Simulation summary

According to HSE06 on r²SCAN+rVV10 geometries, anatase TiO2 with 1 Sc for Ti and 1 P for Ti in 8 formula units (lowest arrangement found, stress-free) (remark: the same calculation in r2SCAN+rVV10 missed its lab check; these methods wrongly put other TiO2 phases below rutile) has a relative energy (rutile = 0) of -111.6 meV per formula unit.

According to HSE06 on r²SCAN+rVV10 geometries, an anatase cell of 12 TiO2 units in which beryllium replaces 1 of the titanium atoms and 1 oxygen atom is missing (most stable configuration found, fully relaxed cell) (remark: the same calculation in r2SCAN+rVV10 missed its lab check; these methods wrongly put other TiO2 phases below rutile) has a relative energy (rutile = 0) of -85.6 meV per formula unit.

At the LDA level, defective TiO2 (structure type α-PbO2) with 1 O missing and 1 Ti substituted by Mg in 8 f.u. (most stable configuration found, fully relaxed cell) (remark: the same calculation in r2SCAN+rVV10 missed its lab check; these methods wrongly put other TiO2 phases below rutile; the α-PbO2-type cell's phonons weren't tested) shows a relative energy (rutile = 0) of 3.3 meV per formula unit.

At the LDA level, the anatase polymorph of TiO2 with substitution of 1 Ti by In and 1 O by Cl in every 8 formula units (most stable configuration found, fully relaxed cell) (remark: the same calculation in r2SCAN+rVV10 missed its lab check; functionals give different forms of the anatase cell; these methods wrongly put other TiO2 phases below rutile) shows a relative energy (rutile = 0) of 64.2 meV per formula unit.

At the HSE06 on r²SCAN+rVV10 geometries level, an α-PbO2-type (TiO2)_8 cell with In occupying 2 and W occupying 1 of the Ti positions (most stable configuration found, fully relaxed cell) (remark: the same calculation in r2SCAN+rVV10 missed its lab check; these methods wrongly put other TiO2 phases below rutile; the α-PbO2-type cell's phonons weren't tested) shows a relative energy (rutile = 0) of -59.1 meV per formula unit.

At the LDA level, α-PbO2-type TiO2 with 7 Ge for Ti in 8 formula units (one quasi-random cell, stress-free) (remark: the same calculation in r2SCAN+rVV10 missed its lab check; these methods wrongly put other TiO2 phases below rutile; the α-PbO2-type cell's phonons weren't tested) shows a relative energy (rutile = 0) of 54.4 meV per formula unit.

At the HSE06 on r²SCAN+rVV10 geometries level, the 8-formula-unit cell of brookite TiO2 with 7 Sn substituted for Ti (quasi-random site occupation (one cell), zero-stress geometry) (remark: the same calculation in r2SCAN+rVV10 missed its lab check; these methods wrongly put other TiO2 phases below rutile; the brookite cell's phonons weren't tested) shows a relative energy (rutile = 0) of 133.5 meV per formula unit.

At the HSE06 on r²SCAN+rVV10 geometries level, an anatase cell of 16 TiO2 units in which neodymium replaces 2 of the titanium atoms and 1 oxygen atom is missing (most stable configuration found, fully relaxed cell) (remark: the same calculation in r2SCAN+rVV10 missed its lab check; the rutile cell is partly reconstructed; the rutile cell can't hold a distortion that may lower it; these methods wrongly put other TiO2 phases below rutile) shows a relative energy (rutile = 0) of -94.8 meV per formula unit.

According to GGA-PBEsol, the anatase polymorph of TiO2 with substitution of 1 Ti by Sc and 1 O by Cl in every 8 formula units (most stable configuration found, fully relaxed cell) (remark: the same calculation in r2SCAN+rVV10 missed its lab check; these methods wrongly put other TiO2 phases below rutile) has a relative energy (rutile = 0) of 24.5 meV per formula unit.

At the GGA-PBEsol level, anatase TiO2 co-doped with 1 Sr substituting for Ti and 2 interstitial H per 16 formula units (most stable configuration found, fully relaxed cell) (remark: the same calculation in r2SCAN+rVV10 missed its lab check; the rutile cell can't hold a distortion that may lower it; these methods wrongly put other TiO2 phases below rutile) shows a relative energy (rutile = 0) of -70.9 meV per formula unit.

According to r²SCAN+rVV10, anatase TiO2 with 1 Mg for Ti and 2 F for O in 16 formula units (lowest arrangement found, stress-free) (remark: this method missed its lab check; these methods wrongly put other TiO2 phases below rutile) has a relative energy (rutile = 0) of 21.2 meV per formula unit.

According to HSE06 on r²SCAN+rVV10 geometries, α-PbO2-type TiO2 with 3 Hf for Ti in 8 formula units (one quasi-random cell, stress-free) (remark: the same calculation in r2SCAN+rVV10 missed its lab check; these methods wrongly put other TiO2 phases below rutile; the α-PbO2-type cell's phonons weren't tested) has a relative energy (rutile = 0) of -14.8 meV per formula unit.